Calculated properties

Pd3Zn8 [C2/m, monoclinic]
functional: r2SCAN
unscreened plasma energy of free electrons: 6.60 eV
least unscreened plasma energy over polarisations: 5.31 eV
lowest plasmon: 13.72 eV
plasmonic quality −ε1/ε2 at 633 nm: 0.68
sunlight absorbed by an opaque piece: 29 %
daylight through a 10 nm film: 29 %

MgAu6Ge [I4/mmm]
functional: r2SCAN
unscreened plasma energy of free electrons: 6.30 eV
least unscreened plasma energy over polarisations: 5.57 eV
plasmonic quality −ε1/ε2 at 633 nm: 0.75
sunlight absorbed by an opaque piece: 29 %
daylight through a 10 nm film: 27 %
width of hyperbolic range: 0.00 eV

Fe2RuGa [P4/mmm, tetragonal]
functional: r2SCAN
unscreened plasma energy of free electrons: 4.69 eV
least unscreened plasma energy over polarisations: 4.07 eV
lowest plasmon: 18.42 eV
plasmonic quality −ε1/ε2 at 633 nm: 0.15
sunlight absorbed by an opaque piece: 38 %
daylight through a 10 nm film: 20 %

LaAl [Pbcm]
functional: r2SCAN
unscreened plasma energy of free electrons: 1.71 eV
least unscreened plasma energy over polarisations: 1.47 eV
lowest plasmon: 11.96 eV
plasmonic quality −ε1/ε2 at 633 nm: 0.14
sunlight absorbed by an opaque piece: 37 %
daylight through a 10 nm film: 18 %

Au4ZnBi [P4/mmm]
functional: r2SCAN
unscreened plasma energy of free electrons: 6.48 eV
least unscreened plasma energy over polarisations: 6.06 eV
lowest plasmon: 10.69 eV
plasmonic quality −ε1/ε2 at 633 nm: 1.4
sunlight absorbed by an opaque piece: 22 %
daylight through a 10 nm film: 25 %

W7Mo5 [Cmmm]
functional: r2SCAN
unscreened plasma energy of free electrons: 7.32 eV
lowest plasmon: 10.63 eV
sunlight absorbed by an opaque piece: 36 %
daylight through a 10 nm film: 16 %
width of hyperbolic range: 0.00 eV
mean interband ε2 from 800 to 2500 nm: 21

Ba2Pt4InBi3 [P-4m2, tetragonal]
functional: r2SCAN+rVV10
unscreened plasma energy of free electrons: 3.81 eV
least unscreened plasma energy over polarisations: 2.36 eV
lowest plasmon: 11.28 eV
plasmonic quality −ε1/ε2 at 633 nm: 0.39
sunlight absorbed by an opaque piece: 44 %
daylight through a 10 nm film: 36 %

NbCo7 [Fm-3m]
functional: r2SCAN
unscreened plasma energy of free electrons: 3.74 eV
lowest plasmon: 11.73 eV
plasmonic quality −ε1/ε2 at 633 nm: 0.20
sunlight absorbed by an opaque piece: 35 %
daylight through a 10 nm film: 15 %
mean interband ε2 from 800 to 2500 nm: 55